DFT results

EAM (force field) run on L12 TiAl3 finished: atomic volume = 17 A^3/atom
DFT-r2SCAN run on orthorhombic CaYZn10 (Pmmm) finished: DOS within ~0.4 eV of E_F = 0.297 states/eV per atom
r2SCAN+SOC run on (110) tetragonal BaSr3Zn2 surface (P4mm), 8.3 Å slab (remark: doubtful) finished: DOS within ~0.2 eV of E_F = 1.024 states/eV per atom
PBE0 run on monoclinic PtSnMoS6 (C2) finished: theoretical VBM–CBM gap = 1.1 eV
DFT-PBEsol run on tetragonal Mn2Fe2Co (I4/mmm), Re_{Mn}, 1-in-10 replacement finished: DOS within ~0.4 eV of E_F = 1.138 states/eV per atom, spin polarization near E_F = 14.85 %, net μ_spin per cell = 43.72 μ_B, maximum local spin moment = 2.580 μ_B
DFT-r2SCAN run on Chevrel-phase Mo3Se4, I_{Se} (3-fold site), 1-in-16 replacement finished: unit-cell edge length a = 9.912 angstrom, c-axis lattice parameter = 11.14 angstrom, mean dopant-site bond length (CN = 3) = 2.796 angstrom, ΔV_atom/V_atom = 1.000 %
r2SCAN+D4 run on Ga5Al3P2As6 (Pm), neutral P vacancy (next to 2 Al and 2 Ga), 32-atom cell (remark: doubtful) finished: net μ_spin per cell = 0.333 μ_B, maximum local spin moment = 0.041 μ_B
DFT-HSE06 run on niggliite (PtSn), Si_{Sn}, 1-in-24 replacement finished: substitutional energy = 0.4 eV